{"formula": "SrPd₄Bi₂", "case": "(001)-oriented slab, film thickness ~11 Å, plane indexed on the ordered lattice", "xc": "DFT (PBEsol)", "unit cell dimension a [Å]": 11.56, "cell length b [Å]": 11.56, "average nearest-neighbor distance [Å]": 2.782, "thickness excluding van der Waals radii [Å]": 9.069}
{"formula": "monoclinic ZrMo₃C₂N₂", "sg": "C2/m, No. 12", "case": "C(N)⁰, 32-atom supercell, elemental reference states", "xc": "DFT (PBEsol)", "E_form [eV]": 1.85}
{"formula": "tetragonal TiNiSi₂", "sg": "P4/nmm, No. 129", "xc": "DFT (PBEsol)", "remark": "without LO-TO splitting", "highest Γ-point phonon frequency [cm-1]": 394}
{"formula": "cubic potassium trifluoroargentate(II)", "sg": "Pm-3m, No. 221", "xc": "r2SCAN meta-GGA", "density of states N(E) averaged over approximately E_F ± 0.4 eV [states/eV per atom]": 0.270}
{"formula": "orthorhombic CrZr₂TaC₄", "sg": "Cmmm, No. 65", "xc": "r2SCAN meta-GGA", "unit cell dimension a [Å]": 6.407, "cell length b [Å]": 9.051, "length of lattice vector c [Å]": 3.236}
{"formula": "tetragonal GaAl₆As₇", "sg": "I-4m2, No. 119", "case": "Hᵢ⁰, 28-atom supercell, elemental reference states", "xc": "r2SCAN meta-GGA", "E_form [eV]": 2.00}
{"formula": "Ti3Ta3Si4", "sg": "C2", "case": "Sb substituting for Si (site 3 of 3), 1 in 12", "xc": "r2SCAN meta-GGA", "density of states N(E) averaged over approximately E_F ± 0.4 eV [states/eV per atom]": 0.349}
{"formula": "tetragonal Co₂CuAl₃(110) slab", "sg": "P4/mmm, No. 123", "case": "10.0 Å thick", "xc": "r2SCAN meta-GGA", "average nearest-neighbor distance [Å]": 2.441, "film thickness measured between the outermost atomic centers [Å]": 8.119, "minimum distance between any two atoms [Å]": 2.390}
{"formula": "trigonal WMo₂S₅Te", "sg": "P3m1, No. 156", "case": "V(S)⁰ (site 1 of 5), 36-atom supercell, elemental reference states", "xc": "HSE06 hybrid DFT", "remark": "doubtful: it includes the strain energy of another functional's geometry", "E_form [eV]": 3.14}
{"formula": "monoclinic La₂ZnSi", "sg": "P2₁/m, No. 11", "case": "Zn(La)⁰ (next to 4 Si and 3 Zn), 32-atom supercell", "xc": "HSE06 hybrid DFT", "density of states N(E) averaged over approximately E_F ± 0.4 eV [states/eV per atom]": 0.680}
{"formula": "orthorhombic Pb₂SeTe", "sg": "Pmmn, No. 59", "case": "Te(Se)⁰, 32-atom supercell, elemental reference states", "xc": "DFT (PBEsol)", "E_form [eV]": 0.39}
{"formula": "orthorhombic WOF₃", "sg": "Cmcm, No. 63", "case": "isolated sheet, 1-layer slab", "xc": "HSEsol", "calculated E_g [eV]": 0.00}
{"formula": "Ca4CuNi", "sg": "Pmn21", "xc": "r2SCAN meta-GGA", "V/N [Å^3/atom]": 29.7}
{"formula": "orthorhombic SrAg₂AlSe₄", "sg": "I222, No. 23", "xc": "DFT (PBEsol)", "formation energy per atom [eV per atom]": -0.81}
{"formula": "SrGa2Al", "sg": "Pnma", "case": "(001) surface, 11.4 Å film", "xc": "HISS", "calculated E_g [eV]": 0.00}
{"formula": "CuAs2Se", "sg": "P3m1", "xc": "DFT-LDA", "remark": "without LO-TO splitting", "highest Γ-point phonon frequency [cm-1]": 288}
{"formula": "orthorhombic Sc₅SbBi₄", "sg": "Immm, No. 71", "xc": "DFT-LDA", "density of states N(E) averaged over approximately E_F ± 0.4 eV [states/eV per atom]": 0.229}
{"formula": "monoclinic RhTeCl", "sg": "C2/m, No. 12", "case": "isolated sheet, 3-layer", "xc": "r²SCAN+D3(BJ)", "average nearest-neighbor distance [Å]": 2.529, "thickness excluding van der Waals radii [Å]": 14.27, "average interlayer distance d [Å]": 5.761}
{"formula": "tetragonal V₃P", "sg": "I-4, No. 82", "xc": "r2SCAN meta-GGA", "density of states N(E) averaged over approximately E_F ± 0.4 eV [states/eV per atom]": 0.794}
{"formula": "monoclinic CaLaO₄", "sg": "Cm, No. 8", "xc": "DFT (PBEsol)", "minimum distance between any two atoms [Å]": 1.377}
{"formula": "monoclinic Cu₂SnTe₃", "sg": "Cm, No. 8", "case": "Si(Cu), 1 out of 10", "xc": "r²SCAN+SOC", "density of states N(E) averaged over approximately E_F ± 0.4 eV [states/eV per atom]": 0.346}
{"formula": "tetragonal CoNi₂Cu(110) slab", "sg": "P4/mmm, No. 123", "case": "3.5 Å thick", "xc": "PBEsol+SOC", "workfunction [eV]": 4.97}
{"formula": "PbMgAsO4Cl", "sg": "C2/c", "xc": "HSE06 hybrid DFT", "V/N [Å^3/atom]": 16.1}
{"formula": "cubic TaIrCu₄", "sg": "F-43m, No. 216", "case": "V(Ta)⁰, 24-atom supercell, elemental reference states", "xc": "mBEEF", "remark": "doubtful: it includes the strain energy of another functional's geometry", "E_form [eV]": 3.86}
{"formula": "LuB2C", "sg": "Pbam", "case": "(010) surface, 13.5 Å film", "xc": "SG4", "workfunction [eV]": 3.47}
{"formula": "tetragonal Ag₂ZnSiTe₄", "sg": "I-4, No. 82", "case": "Sb(Si), with 20% antimony", "xc": "r²SCAN+rVV10", "net spin magnetic moment per cell [Bohr magnetons]": 0.991, "maximum local spin moment [Bohr magnetons]": 0.113}
{"formula": "trigonal Hf₂STe₃", "sg": "P-3m1, No. 164", "xc": "rev-vdW-DF2", "B_0 [GPa]": 26}
{"formula": "tetragonal Rb₂NiBr₄Cl₂", "sg": "I4/mmm, No. 139", "case": "V(Rb)⁰, 36-atom supercell", "xc": "r2SCAN meta-GGA", "mean outward displacement of first-shell atoms from the defect site [Å]": 0.028, "greatest distance moved by any host atom [Å]": 0.131}
{"formula": "hexagonal ZrFe₆P₄", "sg": "P-6m2, No. 187", "xc": "DFT-LDA", "density of states N(E) averaged over approximately E_F ± 0.4 eV [states/eV per atom]": 0.768}
{"formula": "rhombohedral Y₂Hf₃Zn₂", "sg": "R3m, No. 160", "case": "Ga(Zn) (next to 4 Hf, 4 Y and 3 Zn), 1 out of 8", "xc": "HSE06 hybrid DFT", "substitution energy [eV]": -0.52}
{"formula": "Cu2B2SSe3", "sg": "C2", "case": "P substituting for S, 1 in 4", "xc": "r2SCAN meta-GGA", "substitution energy [eV]": 0.87}
{"formula": "trigonal Sn₅Ge₂Si₅", "sg": "P3m1, No. 156", "xc": "DFT-LDA", "density of states N(E) averaged over approximately E_F ± 0.4 eV [states/eV per atom]": 0.121}